Calculated properties

Within DFT-r2SCAN, CSc2Sn2Y2 (space group I4/mmm) is found to have a mean Bader basin volume (Y) of 17.5 Å³, a mean Bader basin volume (Sc) of 11.2 Å³, a mean Bader basin volume (Sn) of 43.2 Å³ and a mean Bader basin volume (C) of 17.5 Å³.
GaInMg2Sr (space group I4mm) was studied in DFT-r2SCAN, where its mean Bader basin volume (Sr) equals 21.7 Å³, its mean Bader basin volume (Mg) equals 9.4 Å³, its mean Bader basin volume (In) equals 46.9 Å³ and its mean Bader basin volume (Ga) equals 42.7 Å³.
Ba4AlBi4 (space group P42/nmc) was studied in r²SCAN+rVV10, where its mean Bader basin volume (Ba) equals 31.7 Å³, its mean Bader basin volume (Al) equals 13.2 Å³ and its mean Bader basin volume (Bi) equals 58.1 Å³.
BiIrZn (space group I4/mmm) was studied in DFT-r2SCAN, where its mean Bader basin volume (Ir) equals 21.3 Å³, its mean Bader basin volume (Zn) equals 12.3 Å³ and its mean Bader basin volume (Bi) equals 23.1 Å³.
Ga2HfPt4Sc (space group P-6m2) was studied in DFT-r2SCAN, where its mean Bader basin volume (Sc) equals 10.3 Å³, its mean Bader basin volume (Hf) equals 13.1 Å³, its mean Bader basin volume (Pt) equals 21.7 Å³ and its mean Bader basin volume (Ga) equals 12.9 Å³.
AlHfRh4Zn2 (space group P4/mmm) was studied in DFT-r2SCAN, where its mean Bader basin volume (Hf) equals 11.8 Å³, its mean Bader basin volume (Rh) equals 18.4 Å³, its mean Bader basin volume (Zn) equals 11.0 Å³ and its mean Bader basin volume (Al) equals 5.8 Å³.
AlNiRhSc (space group F-43m) was studied in DFT-r2SCAN, where its mean Bader basin volume (Sc) equals 9.5 Å³, its mean Bader basin volume (Ni) equals 16.4 Å³, its mean Bader basin volume (Rh) equals 23.1 Å³ and its mean Bader basin volume (Al) equals 8.2 Å³.
FeNa3S8Sn3 (space group R-3m) was studied in DFT-r2SCAN, where its mean Bader basin volume (Na) equals 9.6 Å³, its mean Bader basin volume (Fe) equals 10.6 Å³, its mean Bader basin volume (Sn) equals 15.8 Å³ and its mean Bader basin volume (S) equals 30.0 Å³.
Within r²SCAN+U, Nb3O24P6W (space group R3) is found to have a mean Bader basin volume (Nb) of 8.9 Å³, a mean Bader basin volume (W) of 13.3 Å³, a mean Bader basin volume (P) of 2.8 Å³ and a mean Bader basin volume (O) of 16.4 Å³.
Within r²SCAN+rVV10, NbTe4Zr2 (space group C2/m) is found to have a mean Bader basin volume (Zr) of 15.9 Å³, a mean Bader basin volume (Nb) of 17.3 Å³ and a mean Bader basin volume (Te) of 34.3 Å³.
Ir3Se2Te4 (space group C2/m) was studied in DFT-r2SCAN, where its mean Bader basin volume (Ir) equals 19.8 Å³, its mean Bader basin volume (Te) equals 25.6 Å³ and its mean Bader basin volume (Se) equals 22.9 Å³.
MgNbRu2 (space group P4/mmm) was studied in DFT-r2SCAN, where its mean Bader basin volume (Mg) equals 5.2 Å³, its mean Bader basin volume (Nb) equals 12.6 Å³ and its mean Bader basin volume (Ru) equals 21.8 Å³.
Ce2PuRb3Te6 (space group C2/m) was studied in r²SCAN+rVV10, where its mean Bader basin volume (Rb) equals 30.1 Å³, its mean Bader basin volume (Ce) equals 23.1 Å³, its mean Bader basin volume (Pu) equals 23.8 Å³ and its mean Bader basin volume (Te) equals 52.0 Å³.
Eu6AsO12 (space group R-3) was studied in DFT-r2SCAN, where its mean Bader basin volume (Eu) equals 14.9 Å³, its mean Bader basin volume (As) equals 6.4 Å³ and its mean Bader basin volume (O) equals 13.8 Å³.
Within r²SCAN+U, U3O8 (space group Ama2) is found to have a mean Bader basin volume (U) of 14.9 Å³ and a mean Bader basin volume (O) of 15.4 Å³.
Ca2CuZn (space group Amm2) was studied in DFT-r2SCAN, where its mean Bader basin volume (Ca) equals 16.8 Å³, its mean Bader basin volume (Cu) equals 32.9 Å³ and its mean Bader basin volume (Zn) equals 33.5 Å³.
GaIrMg4 (space group I4/mcm) was studied in DFT-r2SCAN, where its mean Bader basin volume (Mg) equals 9.0 Å³, its mean Bader basin volume (Ir) equals 44.9 Å³ and its mean Bader basin volume (Ga) equals 34.7 Å³.
CoPtGe4 (space group R-3m) was studied in DFT-r2SCAN, where its mean Bader basin volume (Co) equals 12.6 Å³, its mean Bader basin volume (Pt) equals 21.3 Å³ and its mean Bader basin volume (Ge) equals 16.0 Å³.
Nb4NiSe8 (space group P6_3/mmc) was studied in DFT-r2SCAN, where its mean Bader basin volume (Ni) equals 11.4 Å³, its mean Bader basin volume (Nb) equals 14.2 Å³ and its mean Bader basin volume (Se) equals 24.6 Å³.
La2Pd3Sn4Ti (space group P-4m2) was studied in DFT-r2SCAN, where its mean Bader basin volume (La) equals 23.6 Å³, its mean Bader basin volume (Ti) equals 13.5 Å³, its mean Bader basin volume (Pd) equals 23.4 Å³ and its mean Bader basin volume (Sn) equals 25.0 Å³.
B7MnTb3 (space group Cmcm) was studied in DFT-r2SCAN, where its mean Bader basin volume (Tb) equals 15.1 Å³, its mean Bader basin volume (Mn) equals 10.1 Å³ and its mean Bader basin volume (B) equals 10.3 Å³.
Within r²SCAN+U, Sr2CrSbO6 (space group P21/c) is found to have a mean Bader basin volume (Sr) of 15.5 Å³, a mean Bader basin volume (Cr) of 7.6 Å³, a mean Bader basin volume (Sb) of 8.4 Å³ and a mean Bader basin volume (O) of 12.6 Å³.
C19H16FeOS (space group P1) was studied in r²SCAN+rVV10, where its mean Bader basin volume (Fe) equals 10.2 Å³, its mean Bader basin volume (H) equals 6.5 Å³, its mean Bader basin volume (C) equals 10.5 Å³, its mean Bader basin volume (O) equals 14.0 Å³ and its mean Bader basin volume (S) equals 26.0 Å³.
C12H8CoN8 (space group P-1) was studied in r²SCAN+rVV10, where its mean Bader basin volume (Co) equals 9.3 Å³, its mean Bader basin volume (C) equals 9.8 Å³, its mean Bader basin volume (N) equals 13.7 Å³ and its mean Bader basin volume (H) equals 6.3 Å³.